SevenNet-0 (machine-learned potential) gives VCo4Al5(110) surface in P4/mmm (4.0 Å thick film) a surface energy of 2.24 J/m2.

PBEsol gives ordered InP0.5Sb0.5(110) surface in I-42d (4.4 Å thick film) a surface energy of 0.44 J/m2.

PET-OMat-S (machine-learned potential) gives the (110) surface of Mg3ZnAl in C2/m (8.3 Å film) a surface energy of 0.64 J/m2.

HSE06 predicts that the (11-20) surface of KZnSb in P-6m2 (6.7 Å film) has a surface energy of 0.43 J/m2.

MS-PBEl gives TaWMo4(100) surface in Cmmm (6.7 Å thick film) (remark: doubtful: it includes the strain energy of another functional's geometry) a surface energy of 3.23 J/m2.

MACE-MPA-0 (machine-learned potential) predicts that IrNi2Sb6(11-20) surface in P-31m (6.6 Å thick film) has a surface energy of 0.78 J/m2.

PBEsol gives SrAuIn(010) surface in Pnma (7.1 Å thick film) a surface energy of 0.86 J/m2.

PBEsol predicts that SrHN(010) surface in Pnma (7.8 Å thick film) has a surface energy of 0.70 J/m2.